With PBEsol (partly with r2SCAN force constants) + T-matrix and Boltzmann transport, we obtain for Be-site Sb in wurtzite beryllium oxide (#186) (charge +1, defect conc. 1E20 cm-3, w/o free-carrier scattering) (remark: the same calculation in r2SCAN missed its lab check on dopants that give free carriers) a mean phonon-defect scattering rate from the mass change alone (3 THz) of 30 ns⁻¹, a mean phonon-defect scattering rate from the mass change alone (4 THz) of 470 ns⁻¹, a mean phonon-defect scattering rate from the mass change alone (6 THz) of 120 ns⁻¹, a mean phonon-defect scattering rate from the mass change alone (8 THz) of 55 ns⁻¹, a mean phonon-defect scattering rate from the mass change alone (12 THz) of 55 ns⁻¹ and a mean phonon-defect scattering rate from the mass change alone (16 THz) of 69 ns⁻¹.
Calculations on a surface Hf atom (bonded to 4 F and 4 O; 2.3 Å below the adsorbate-free surface's top heavy atom) beside intact adsorbed MeOH on fluorinated (-111) facet of m-HfO<sub>2</sub> (θ_F = 18.3 nm⁻²) (0.76 nm⁻² coverage) with r2SCAN ΔSCF on r2SCAN+rVV10 geometries (remark: its lab check passed, but had no case like this; the surface is metastable, as it has a lower form; its calibration, in a metal, may not carry over; a bond of the surface opens; less sure for a transition metal in a compound) yield a core-level Hf 4f7/2 binding energy (from the vacuum level of the adsorbate-free surface, calibrated to one measured line) of 24.88 eV.
With ωB97M-V/SMD//B3LYP-D4 with no outer waters, we obtain for the aqueous conversion of [Ba(OH)(H2O)7]⁺ (distorted dodecahedral, singlet) to [Ba(OH)(H2O)5]⁺ (octahedral, singlet) (water gained or lost referenced to the liquid) (remark: not checked against measurements) a standard Gibbs energy change at 25 °C of 5.0 kJ/mol.
Calculations on rock salt AlN with Ca on 25% of the cation sites and Zr on 25% of the cation sites (stress-free, one quasi-random Al24Ca12Zr12N48 cell) with DFT-LDA (remark: the same calculation in r2SCAN+rVV10 missed its lab check) yield an energy relative to the wurtzite phase of 13.3 meV per formula unit.
Calculations on an O atom (bonded to 1 Ga and 2 Zn; 3.21 Å from the defect) at an O vacancy holding two H (charge +2; as one H on metal and a hydroxyl; the missing O was bonded to 1 In, 2 Ga and 1 Zn; nearest metals Zn at 1.8 Å, In at 2.0 Å, Ga at 2.4 Å, Ga at 2.8 Å and Ga at 3.2 Å) in amorphous In-Ga-Zn oxide (In:Ga:Zn = 1:2:1) with LAK on r2SCAN geometries (remark: such values missed their lab check; a learned potential made the glass; includes a lasting rearrangement of the glass) yield a quadrupole coupling C_Q of ¹⁷O of 4.63 MHz.
With HSE06 on r2SCAN geometries, we obtain for a Zn atom (bonded to 4 O; 2.89 Å from the defect) at an O vacancy holding two H (charge 0; as two H on metals; the missing O was bonded to 2 Ga and 1 Zn; nearest metals Ga at 1.7 Å, Ga at 1.9 Å, Zn at 3.4 Å, In at 3.9 Å and Ga at 4.1 Å) in low-density a-InGaZnO<sub>4</sub> (ρ = 5.24 g/cm³) (remark: such values missed their lab check; a learned potential made the glass) a quadrupole coupling C_Q of ⁶⁷Zn of -19.9 MHz.
Calculations on GaN in the P63mc structure containing 9.2×10²⁰ tellurium impurities per cubic centimeter on 2.08% of the nitrogen lattice positions (periodic neutral impurities, r2SCAN lattice of the undoped host, spin-orbit coupling neglected) with LAK on r2SCAN geometries (remark: not checked against measurements) yield a band velocity relative to the undoped band's (corrected for the array's band folding, at the Fermi surface) of 0.97, a spectral weight kept by the unfolded band (at the Fermi surface) of 88 %, a share of the band on Te (at the Fermi surface) of 0.6 % and a share of the band on the replaced atom before doping (at the Fermi surface) of 1.3 %.
Calculations on the gas-phase reaction ScCl2 → ScCl + Cl with PBE0-D3(BJ) yield a Sc-Cl distance to the leaving ligand in the reactant of 2.284 Å, a total Wiberg-Mayer bond order to the leaving ligand of 0.89, a relaxed force constant of the bond that breaks of 189 N/m, a Bader charge on the leaving ligand in the reactant of -0.73 e and an electronic dissociation energy to unrelaxed fragments of 501 kJ/mol.
Calculations on acid hydrolysis of the Si–N bond of Si(OH)<sub>2</sub>-NH in the Si(OH)<sub>2</sub>NH(SiH<sub>2</sub>NH)<sub>2</sub> ring (silicon nitride cluster model) with H<sub>3</sub>O⁺ in aqueous solution (microsolvated by 3 extra waters, 1 mol/L etchant, associative route) with LC-ωPBE-D3(BJ)/SMD//B3LYP-D4 (remark: this method missed its lab check; ωB97M-V's Si-N barriers are far below those from measured etch rates) yield a Gibbs energy barrier at 25 °C (largest rise from the reactants or any minimum reached first) of 44.5 kJ/mol and a log10 of the Eyring rate per bond in s⁻¹ (25 °C, 1 mol/L of etchant) of 5.0.
Calculations on aqueous-phase scission of the germanium–oxygen bond in GeH<sub>2</sub>(SiH<sub>3</sub>)-OH (a molecular model for SiGe) by H<sub>3</sub>PO<sub>4</sub> (microsolvated by 3 extra waters, 1 mol/L etchant, associative route) with LC-ωPBE-D3(BJ)/SMD//B3LYP-D4 (remark: this method missed its lab check) yield a Gibbs energy of the reactant complex relative to the separated reactants (25 °C) of 16.3 kJ/mol, a Gibbs energy of the first transition state relative to the separated reactants (Ge-O forms and H transfer, 25 °C) of 45.0 kJ/mol, a Gibbs energy of the intermediate relative to the separated reactants (adduct, 25 °C) of 12.6 kJ/mol and a Gibbs energy of the product complex relative to the separated reactants (25 °C) of -3.6 kJ/mol.
Calculations on Hf<sub>0.5</sub>Zr<sub>0.5</sub>O<sub>2</sub> (polar orthorhombic Pca2₁) doped with Ga on 6.25% of the cation sublattice and charge-balanced by vacancies on 1.56% of O sites (on a (111) polar-phase template at -1% epitaxial strain, in its own energetically favored orientation, one Hf<sub>15</sub>Zr<sub>15</sub>Ga<sub>2</sub>O<sub>63</sub> quasirandom configuration) with GGA-PBEsol (remark: not checked against measurements) yield a shortest edge of the pseudocubic cell of 5.012 Å, a middle edge of the pseudocubic cell of 5.034 Å and a longest edge of the pseudocubic cell of 5.212 Å.
With HSE06 on r2SCAN+rVV10 geometries, we obtain for polar orthorhombic (Pca21) ZrO2 with Y on 6.25% of the cation sites, Ge on 3.12% of the cation sites and compensating vacancies on 1.56% of the O sites (stress-free, one quasi-random Zr29Y2GeO63 cell, uniform polarization reversal with oxygen crossing the cation planes, through Pbcm) (remark: not checked against measurements) a switching barrier of 157.1 meV per formula unit.
Calculations on a gain peak (mostly the symmetric Si-H stretch of SiH2 bonded to Si) in the infrared difference spectrum (after less before, reacting groups only, field normal to the surface, 20 cm-1 line width) of the step Si2H6(g) → Si2H5* + H* (at the two atoms of one dimer (bare Si and bare Si)) on clean Si0.75Ge0.25(001)-2×1 (in-plane cell area of 2.4 nm²) with r2SCAN+rVV10 (remark: the product may have lower forms) yield a harmonic wavenumber of 2181 cm-1.
With HSE06 on r2SCAN geometries, we obtain for an O atom (bonded to 2 In and 1 Ga; to 2 In, 1 Ga and 1 Zn without the defect; 3.50 Å from the defect) at interstitial H (charge -1; as a hydroxyl; nearest metals Ga at 2.4 Å, Ga at 2.5 Å, In at 2.6 Å, Ga at 2.7 Å and In at 2.9 Å) in amorphous In-Ga-Zn oxide (In:Ga:Zn = 1:4:1) (remark: such values missed their lab check; a learned potential made the glass; metals trap two of the electrons, and in HSE06 such forms are almost never as stable as charge +1; includes a lasting rearrangement of the glass) a quadrupole coupling C_Q of ¹⁷O of 6.33 MHz.
With r2SCAN + a Boltzmann size-effect model, we obtain for SrCu2Si2 (I4/mmm) ((111) top surface, current along [1-10], single crystal with fully diffuse surfaces) (remark: not checked against measurements; its bulk resistivity comes from a calculation that missed its lab check) a thin-film resistivity at 295 K (5 nm thick) of 22.8 μΩ cm, a thin-film resistivity at 295 K (10 nm thick) of 17.2 μΩ cm and a thin-film resistivity at 295 K (20 nm thick) of 14.3 μΩ cm.
With PBE0-D3(BJ)/SMD//B3LYP-D4, we obtain for the F⁻-induced scission of the Ga–O bond of Ga(OH)<sub>2</sub>(H<sub>2</sub>O)-OSi(OH)<sub>3</sub> (a model cluster for Ga silicate) in water (3 additional explicit waters, etchant concentration 1 mol/L, via initial coordination of the entering group to the metal) (remark: this method missed its lab check; includes the metal's uptake of water; the metal may hold too few waters; forms with a further bridge, which can be much lower, were left out) a Gibbs energy of the reactant complex relative to the separated reactants (25 °C) of -15.9 kJ/mol, a Gibbs energy of the first transition state relative to the separated reactants (Ga-F forms, 25 °C) of 9.2 kJ/mol, a Gibbs energy of the first intermediate relative to the separated reactants (with the bond whole and a new group other than water on the metal, 25 °C) of -35.0 kJ/mol, a Gibbs energy of the second transition state relative to the separated reactants (2 H transfers, 25 °C) of 19.4 kJ/mol, a Gibbs energy of the second intermediate relative to the separated reactants (with the bond whole and a new group other than water on the metal, 25 °C) of -3.7 kJ/mol and a Gibbs energy of the third transition state relative to the separated reactants (Ga-O breaks, 25 °C) of -4.8 kJ/mol.
With r²SCAN, we obtain for carbon (C) (#227) (stretched along [100], otherwise unconstrained) a lowest phonon frequency (over a small supercell's wavevectors without the translations, negative if imaginary, at 30% tensile strain) of 8.73 THz.
With r²SCAN, we obtain for a Zn atom (with a share of the trapped electrons; neighbours O at 1.96, 2.05 and 2.07 Å; nearest metal In at 2.67 Å; 2.99 Å from the defect) at interstitial H (charge -1; as a hydroxyl; nearest metals Ga at 2.4 Å, Zn at 2.6 Å, In at 2.9 Å, Zn at 3.0 Å and Zn at 3.0 Å) in In-Ga-Zn oxide (amorphous, 1:3:2 metal atomic ratio) (remark: not checked against measurements; a learned potential made the glass; metals trap two of the electrons, and in HSE06 such forms are almost never as stable as charge +1; includes a lasting rearrangement of the glass; without the cell's charged background, about 0.2 eV higher per unit of positive charge; with the core hole its sign may differ) an initial-state Zn 1s binding-energy shift (relative to its element's mean in the defect-free film) of 0.92 eV and an initial-state Zn 1s binding-energy shift (relative to the same atom without the defect) of 0.50 eV.
With r²SCAN, we obtain for a near-interfacial dangling bond on a C atom that replaces a top-layer Si and bonds to three other C atoms in SiO<sub>2</sub>-covered polar-face 4H-SiC (model 4) (0.9 Å into the 4H-SiC from interface 1, the Si face, (0001), of 4H-SiC against SiO2, total charge +1, reaction: C-H + H in a bond of the channel → bare C + H2) (remark: one path at one site in one model; the bonds that change differ from those named; the reactants have a lower arrangement; only H's modes are counted; the same calculation in HSE06 missed its lab check) a zero-point correction to the forward barrier (with hydrogen) of -0.149 eV, a zero-point correction to the forward barrier (with deuterium) of -0.105 eV, a zero-point correction to the reverse barrier (with hydrogen) of 0.052 eV, a zero-point correction to the reverse barrier (with deuterium) of 0.037 eV, a zero-point correction to the reaction energy (with hydrogen) of -0.201 eV and a zero-point correction to the reaction energy (with deuterium) of -0.142 eV.
Calculations on glide by [010] on the (001) slip plane of nickel monosilicide (NiSi) (#62) (slip between adjacent atomic layers 0.93 Å apart, cell setting with b < a < c) with LDA on r2SCAN geometries (remark: not checked against measurements) yield a unstable stacking fault energy (relaxed only along the normal) of 2038 mJ/m².
Calculations on the surface reaction CH<sub>3</sub>CCHC(CH<sub>2</sub>)O(ads) → CH<sub>3</sub>CCHCCH<sub>2</sub>(ads) + O(ads) on ScSi(010) with mixed Sc/Si termination (c < a < b) with harmonic transition-state theory on RPBE//rev-vdW-DF2 (remark: the program warned about an electronic state) yield a log10 of the backward rate constant in s⁻¹ (300 °C, per site at unit coverages) of 0.4.
With GGA-PBEsol, we obtain for wurtzite AlN co-doped with Ca (4.17% of cation sites) and Hf (4.17% of cation sites) (fully relaxed, single Al<sub>44</sub>Ca<sub>2</sub>Hf<sub>2</sub>N<sub>48</sub> SQS) (remark: not checked against measurements) a lattice constant a of 3.162 Å and a lattice constant c of 5.012 Å.
With PW6B95-D3(BJ)//ωB97X-D3(BJ), we obtain for the reactant complex of the gas-phase ligand exchange Ir(EtCp)(chd) + AlH3 → IrH(chd) + AlH2(EtCp) (singlet; chd: 1,3-cyclohexadiene) (remark: not checked against measurements) an enthalpy at 298 K relative to the separated reactants of -59.3 kJ/mol.
Calculations on bilayer α-In<sub>2</sub>Se<sub>3</sub> with AcBbA BcCaB stacking (tetrahedral sides facing each other) (at 2 GPa vertical pressure, sites listed from the bottom up, capitals for anions) with optB86b-vdW (remark: not checked against measurements; a layer's own planes slip at some shifts, so it may keep its form only by symmetry) yield a valence band maximum relative to the vacuum above of -6.481 eV and a conduction band minimum relative to the vacuum above of -5.981 eV.